Within PET-MAD-S 1.6 (machine-learned potential), Al₄NAs₂Sb (space group I-4, no. 82) (in the unit cell of Ga₄NAs₂Sb) is found to have a lowest Γ-point phonon frequency excluding acoustic modes (imaginary reported as negative) of 105.3 cm-1.
ZrVBr₆ (space group P-31m, no. 162) was studied in revTPSS (remark: doubtful: it includes the strain energy of another functional's geometry), where its heat of formation equals -1.3 eV/atom.